{"formula": "PtNi3Si4", "sg": "Pm", "xc": "GGA-PBEsol", "heat of formation [eV/atom]": -0.62}
{"formula": "ordered Cs0.25K0.75F", "sg": "Pm-3m", "xc": "PET-MAD-S 1.6 (machine-learned potential)", "heat of formation [eV/atom]": -2.89}
{"formula": "Ga3As2Sb", "sg": "P3m1", "xc": "AM05", "remark": "doubtful: it includes the strain energy of another functional's geometry", "heat of formation [eV/atom]": -0.25}
{"formula": "ordered In0.5Ga0.5Se", "sg": "Pmn21", "xc": "optB86b-vdW", "remark": "doubtful: it includes the strain energy of another functional's geometry", "heat of formation [eV/atom]": -0.46}
{"formula": "sodium iron arsenide", "sg": "P4/nmm", "xc": "SCAN", "remark": "doubtful: it includes the strain energy of another functional's geometry", "heat of formation [eV/atom]": -0.20}
{"formula": "CsKNaScF6", "sg": "Pmmm", "xc": "PET-MAD-S 1.6 (machine-learned potential)", "heat of formation [eV/atom]": -3.56}
{"formula": "Pt2S2SeTe", "sg": "P3m1", "xc": "PBE+D3(BJ)", "heat of formation [eV/atom]": -0.36}
{"formula": "zinc metastannate", "sg": "C2/m", "xc": "SCAN", "heat of formation [eV/atom]": -1.79}
{"formula": "SnGe3Si8", "sg": "C2", "xc": "r²SCAN", "heat of formation [eV/atom]": 0.06}
{"formula": "CsTlClI", "sg": "P4mm", "xc": "PET-OMat-S (machine-learned potential)", "heat of formation [eV/atom]": -1.44}
{"formula": "HfSnTe2S2", "sg": "P2/m", "xc": "r2SCAN+D3(BJ)", "heat of formation [eV/atom]": -0.87}
{"formula": "Pd2TeSeS2", "sg": "P21", "xc": "GGA-PBE", "remark": "doubtful: it includes the strain energy of another functional's geometry", "heat of formation [eV/atom]": -0.20}
{"formula": "WMoAl10", "sg": "P312", "xc": "PET-MAD-S 1.6 (machine-learned potential)", "heat of formation [eV/atom]": -0.22}
{"formula": "SnSi2Ge3", "sg": "P3m1", "xc": "r²SCAN", "heat of formation [eV/atom]": 0.08}
{"formula": "Zn6Al3GaO12", "sg": "Pm", "xc": "SevenNet-l3i5 (machine-learned potential)", "heat of formation [eV/atom]": -1.95}
{"formula": "ordered Hf0.8Zr0.2C", "sg": "Immm", "xc": "PET-MAD-S 1.6 (machine-learned potential)", "heat of formation [eV/atom]": -1.11}
{"formula": "zinc chloride", "sg": "I-42d", "experiment": "formation enthalpy -415.3 kJ/mol (α, 298 K)", "xc": "PET-OMat-S (machine-learned potential)", "heat of formation [eV/atom]": -1.34}
{"formula": "TiSn2S6", "sg": "C2/m", "case": "2D sheet, 1L", "xc": "r2SCAN+D3(BJ)", "heat of formation [eV/atom]": -0.79}
{"formula": "VSnS4", "sg": "C2/m", "case": "2D sheet, 1L", "xc": "PET-OMat-S (machine-learned potential)", "remark": "doubtful: it includes the strain energy of another functional's geometry", "heat of formation [eV/atom]": -0.53}
{"formula": "ordered MoS1.5Se0.5", "sg": "P21/m", "xc": "rev-vdW-DF2", "heat of formation [eV/atom]": -0.95}
{"formula": "TiCu2Al", "sg": "P4mm", "xc": "r²SCAN", "heat of formation [eV/atom]": -0.22}
{"formula": "ordered W0.5Mo0.5S2", "sg": "Pmma", "xc": "PET-OMat-S+D3(BJ) (machine-learned potential)", "heat of formation [eV/atom]": -0.98}
{"formula": "molybdenum mononitride", "sg": "P63/mmc", "experiment": "MoN (phase not stated): formation enthalpy -70 kJ/mol", "xc": "GGA-PBE", "remark": "doubtful: it includes the strain energy of another functional's geometry", "heat of formation [eV/atom]": -0.44}
{"formula": "B1 rubidium hydride", "experiment": "formation enthalpy -54 kJ/mol", "xc": "revPBE+D3(BJ)", "heat of formation [eV/atom]": -0.38}
{"formula": "Ga2BAs3", "sg": "P3m1", "xc": "GGA-PBE", "heat of formation [eV/atom]": -0.04}
{"formula": "HfZr2N3", "sg": "P-3m1", "xc": "GGA-PBE", "heat of formation [eV/atom]": -1.76}
{"formula": "Ti3CoPd2Ge3", "sg": "Amm2", "xc": "GGA-PBE", "remark": "doubtful: it includes the strain energy of another functional's geometry", "heat of formation [eV/atom]": -0.60}
{"formula": "Lu2Pd2Pb", "sg": "P4/mbm", "xc": "DFT-LDA", "remark": "doubtful: it includes the strain energy of another functional's geometry", "heat of formation [eV/atom]": -0.81}
{"formula": "Sn3S2Se3Te", "sg": "Cm", "case": "2D sheet, 1L", "xc": "PET-OMAD-S (machine-learned potential)", "remark": "doubtful: it includes the strain energy of another functional's geometry", "heat of formation [eV/atom]": -0.31}
{"formula": "Ga10SbP7As2", "sg": "Pm", "xc": "GGA-PBEsol", "heat of formation [eV/atom]": -0.33}
{"formula": "VAsBr", "sg": "P3m1", "xc": "PBE+D2", "remark": "doubtful: it includes the strain energy of another functional's geometry", "heat of formation [eV/atom]": -0.37}
{"formula": "TaNb2Si6", "sg": "C222", "xc": "GGA-PBE", "heat of formation [eV/atom]": -0.53}